First-principles data

| Compound | System | Method | Remark | Result |
|---|---|---|---|---|
| dissociation of adsorbed SiH₃Cl into adsorbed SiH₂Cl and H on the Si/Ti-terminated Ti₅Si₃(0001) surface | - | optB88-vdW//rev-vdW-DF2 | not checked against measurements; the program warned about an electronic state | reaction energy (each species adsorbed separately) -1.05 eV |
| RhCl(PF₃)₂(a) → RhCl(PF₃)(a) + PF₃(a) on the rhodium (211) surface | - | rev-vdW-DF2 | this method puts whole depositions too far uphill; a bond is so stretched that an adsorbate may be little more than its pieces | reaction energy (each species adsorbed separately) -0.53 eV |
| Cu(111) clean surface | reaction NMe2* → NMe* + CH3* (ligand's decomposition on a metal; following HNMe2 → NMe2* + H), 0.88 nm² slab cell | RPBE//r2SCAN+rVV10 | not checked against measurements | reaction energy 0.50 eV; reaction energy (to the product, at the best site found) 0.51 eV |
| Ta(110) bearing 0.8 terrace Br per nm² | etch step *TaBr3 + *Br → TaBr4(g) (the Ta is an adatom, and takes Br from the terrace), lateral cell area of 1.23 nm² | RPBE//r2SCAN+rVV10 | not checked against measurements | reaction energy (to the adsorbed product in its lowest form found) 0.49 eV |
| decomposition of CH₃I* to CH₃* and I* on the Sc/Si-terminated (010) surface of ScSi indexed with c < a < b | - | r2SCAN+rVV10//rev-vdW-DF2 | not checked against measurements | reaction energy (each species adsorbed separately) -2.57 eV |
| a-SiC:H with 42 at.% H (modeled as Si₄₀C₄₄H₆₀) | reaction Si-CH3 + HBr → Si-Br + CH4 of one molecule with one Si-CH3 bond, for one 1.88 Å bond chosen for a low-energy transition state, attacked Si bonded to 4 C, leaving C bonded to 3 H and 1 Si at 106°, 108° and 120° to that bond | r2SCAN on r2SCAN+rVV10 geometries | the same calculation in r2SCAN+rVV10 missed its lab check on reaction energies; the glass is a bond-switching model | reaction energy (from the free gas and the empty glass, with the by-product removed to the gas, negative if favourable) -1.21 eV |
| H₂O(ads) → OH(ads) + H(ads) on Mo(110) at a PF₃ precoverage of 3.6 nm⁻² | simulation cell of 1.12 nm² in the surface plane | r2SCAN+rVV10//rev-vdW-DF2 | not checked against measurements | reaction energy (each species adsorbed separately) -1.40 eV |
| surface reaction Hf(N(CH₃)₂)3(ads) → Hf(N(CH₃)₂)2(ads) + N(CH₃)₂(ads) on HfN(100) with mixed Hf/N termination | - | r2SCAN+rVV10//rev-vdW-DF2 | this method puts whole depositions too far uphill | reaction energy (each species adsorbed separately) 0.07 eV |
| the reaction Si2Cl6* → SiCl2SiCl3* + Cl* on Co/Si-terminated CoSi2(110) | - | r2SCAN+rVV10//rev-vdW-DF2 | not checked against measurements | reaction energy (each species adsorbed separately) -1.34 eV |
| AlN(101̄0) facet whose top Al atoms each carry one NH₂ and whose top N atoms each carry one H | etch step *Al + *NH + HF(g) + HF(g) → *Al-F + *NH-H + HF(g) (HF splitting its H-F bond over Al and NH, with a second HF as the proton's relay), periodic slab with a lateral area of 0.93 nm² | RPBE//r2SCAN+rVV10 | not checked against measurements; other bonds change too | reaction energy (from the separated reactants to the separated products) -0.12 eV; reaction energy (from the separated reactants to the adsorbed products, before desorption) -0.66 eV; desorption energy of the gaseous product 0.54 eV |
| decomposition of surface-bound CHCOH to surface-bound CCOH and hydrogen adatom on Ir(100) | - | rev-vdW-DF2 | not checked against measurements | reaction energy (each species adsorbed separately) 0.40 eV |
| step CH₃OH* → CH₂OH* + H* on TMM-precovered Ru(101̄5) (2.2 TMM/nm²) | 1.35 nm² cell, tmm: trimethylenemethane | rev-vdW-DF2 | not checked against measurements; the layer rearranges into a lower form than its reference; the layer has a lower arrangement that the search missed; the search may have missed a lower arrangement of the layer | reaction energy (each species adsorbed separately) -0.28 eV |
| amorphous SiO₂ surface bearing 4.1 OH groups per nm² | reaction O-H* + O-AlBr2* → (O)2AlBr* + HBr (later ligand exchange; following O-H* + AlBr3 → O-AlBr2* + HBr; the grafted Al is bonded to one O and one OH of the surface), 1.45 nm² slab cell | HSE06-D3(BJ)//r2SCAN+rVV10 | not checked against measurements; one patch of a glass that a learned potential made | reaction energy (to the separated products, at the best site found) 1.53 eV |
| HfSiO₄ in non-crystalline form | reaction Hf-O + HBr → Hf-Br + H-O of one molecule with one Hf-O bond, mean value for 3 representative bonds | rev-vdW-DF2 on r2SCAN+rVV10 geometries | the same calculation in r2SCAN+rVV10 missed its lab check on reaction energies; a learned potential made the glass; the search is unsure in glasses with a metal; many such bonds gave no path; at some sites the attacked bond doesn't fully break | reaction energy (from the free gas and the empty glass, negative if favourable) 0.96 eV |
| MgF2(110) | ligand transfer F* + AlCl2(CH3) → Cl* + AlFCl(CH3), which hands Cl to a top Mg atom (originally bonded to 5 F), 1.58 nm² cell | HSE06-D3(BJ)//r2SCAN+rVV10 | not checked against measurements; the ligand ends on another atom | reaction energy (from the separated reactants to the separated products) 0.06 eV |
| the reaction Al(hfac)I2* → Al(hfac)I* + I* on Al/Cu-terminated η2-CuAl(001) (axes b < c < a) | hfac: hexafluoroacetylacetonate | r2SCAN+rVV10//rev-vdW-DF2 | this method puts whole depositions too far uphill | reaction energy (each species adsorbed separately) -0.81 eV |
| otherwise clean InAs(110) | reaction AsH2* + H* → AsH* + H2(g) (elimination from an adsorbed fragment; the group's H leaves with the other site's H, and its As atom bonds to that site) at two bonded surface atoms (In-AsH2 and As-H), 1.57 nm² cell | rev-vdW-DF2//r2SCAN+rVV10 | not checked against measurements; the surface rearranged as it relaxed | reaction energy (to the separated products) 0.45 eV; reaction energy (to the adsorbed products, before desorption) 0.40 eV; desorption energy of the gaseous product 0.06 eV |
| clean InN(0001)-2×2 with In adatoms | reaction NH3(g) → NH2* + H* (dissociative adsorption; NH2 goes to the In rest atom and H to the In adatom) at an adatom and the nearest rest atom (bare In and bare In), 1.30 nm² cell | rev-vdW-DF2//r2SCAN+rVV10 | not checked against measurements; its electronic state is in doubt; the path was followed in a higher electronic state | reaction energy (from the separated reactants to the product) -1.22 eV |
| Si₃H₈* → SiH₃SiH₂SiH₂* + H* on Br-precovered, Si-terminated tetragonal MoSi₂(112) (6.5 Br/nm²) | simulation cell of 1.24 nm² in the surface plane | r2SCAN+rVV10//rev-vdW-DF2 | not checked against measurements; the surface itself rearranges; the layer rearranges into a higher form than its reference, and a lower one may exist; the layer has a lower arrangement that the search missed | reaction energy (each species adsorbed separately) -0.13 eV |
| ZnSnO₃ in non-crystalline form | reaction Zn-O + HF → Zn-F + H-O of one molecule with one Zn-O bond, for a single typical 1.99 Å bond, target Zn 4-fold coordinated by O, leaving O 4-fold by Zn at 90°, 109° and 113° to the bond | PBE0-D3(BJ) on r2SCAN+rVV10 geometries | the same calculation in r2SCAN+rVV10 missed its lab check on reaction energies; a learned potential made the glass; other bonds change too; the search is unsure in glasses with a metal; the molecule falls apart with no barrier | reaction energy (from the free gas and the empty glass, negative if favourable) 0.13 eV |
| the reaction SiClN(C(CH3)(NCH(CH3)2))(CH(CH3)2)* → SiN(C(CH3)(NCH(CH3)2))(CH(CH3)2)* + Cl* on Ni/Si-terminated NiSi(010) (axes b < a < c) | - | rev-vdW-DF2 | not checked against measurements; the surface itself rearranges | reaction energy (each species adsorbed separately) -0.52 eV |
| reaction TiCpCl3* + SiCl3* → TiCpCl2* + SiCl4* on Si-terminated C49-TiSi2(021) (axes a < c < b) | - | RPBE//rev-vdW-DF2 | this method puts whole depositions too far uphill; an adsorbed state has a lower form, perhaps behind a barrier; the surface itself rearranges | reaction energy (each species adsorbed separately) -0.72 eV |
| reaction SiH3CH3* → CH3* + SiH3* on Ni-terminated δ-Ni2Si(100) (axes b < a < c) precovered with 13.4 Si per nm² | simulation cell of 1.05 nm² in the surface plane | optB88-vdW//rev-vdW-DF2 | not checked against measurements; the surface itself rearranges | reaction energy (each species adsorbed separately) -1.17 eV |
| hydroxylated rutile-phase SnO₂(110) bearing 4.7 terminal and 4.7 bridging OH groups per nm² | reaction O-ZnMe* + H2O → O-Zn(OH)* + CH4 (co-reactant's ligand exchange; following O-H* + ZnMe2 → O-ZnMe* + CH4; the grafted Zn is bonded to one O and one OH of the surface), 1.29 nm² slab cell | rev-vdW-DF2//r2SCAN+rVV10 | not checked against measurements; other bonds change too; sensitive to the slab's thickness | reaction energy (from the separated reactants to the separated products) -0.75 eV; reaction energy (from the separated reactants to the adsorbed products, before desorption) -0.97 eV; desorption energy of the gaseous product 0.21 eV |
| dissociation of adsorbed Ti(CH₃)Cl₃ into adsorbed Ti(CH₃)Cl₂ and Cl on the N/Ti-terminated TiN(100) surface | - | rev-vdW-DF2 | this method puts whole depositions too far uphill | reaction energy (each species adsorbed separately) 0.88 eV |
| the reaction NH* + O* → OH* + N* on Al/Cu-terminated θ-CuAl2(101) | - | RPBE//rev-vdW-DF2 | not checked against measurements; the surface itself rearranges | reaction energy (each species adsorbed separately) 0.60 eV |
| Ge(111), with one H on each top Ge atom | etch step (*Ge)SiBr3 + Br(g) → *Ge• + SiBr4(g) (Br• breaking the last Si-Ge back bond, from the Si side), 1.25 nm² cell | HSE06-D3(BJ)//r2SCAN+rVV10 | not checked against measurements; without the halogen atom's spin-orbit coupling | reaction energy (from the separated reactants to the separated products, at the best site found) -0.65 eV |
| the reaction SiCl4* → SiCl3* + Cl* on Si-terminated tetragonal WSi2(112) precovered with 7.2 N per nm² | 1.24 nm² cell | r2SCAN+rVV10//rev-vdW-DF2 | not checked against measurements; the surface itself rearranges | reaction energy (each species adsorbed separately) -1.29 eV |
| SiH₃CH₃* → SiH₂CH₃* + H* on Si-terminated PtSi(011) (b < a < c) with 15.8 Si nm⁻² preadsorbed | simulation cell of 1.58 nm² in the surface plane | rev-vdW-DF2 | not checked against measurements; the surface itself rearranges; the layer rearranges into a lower form than its reference; an adsorbed state may be short-lived; the search may have missed a lower arrangement of the layer | reaction energy (each species adsorbed separately) -1.26 eV |
| a-Si:H with 10 at.% H (H₁₂Si₁₀₈ model) | reaction Si-H + HBr → Si-Br + H2 of one molecule with one Si-H bond, for a typical Si–H bond of 1.5 Å, d(Si–H) = 1.50 Å and d(Si–Si) = 2.38, 2.39, 2.41 Å at the attacked Si, departing H coordinated to 1 Si | r2SCAN+rVV10 | this method missed its lab check on reaction energies; a learned potential made the glass; some cells of the glass have a lower form | reaction energy (from the free gas and the empty glass, with the by-product removed to the gas, negative if favourable) -0.03 eV |
| surface reaction CHCHCHC(ads) + O(ads) → CCHCHC(ads) + OH(ads) on Pt(111) | - | RPBE//rev-vdW-DF2 | not checked against measurements | reaction energy (each species adsorbed separately) 0.00 eV |
| Mo(CO)₂* dissociation to Mo(CO)* + CO* on Mo₅Si₃(110)-Si | - | RPBE//rev-vdW-DF2 | this method puts whole depositions too far uphill | reaction energy (each species adsorbed separately) 0.05 eV |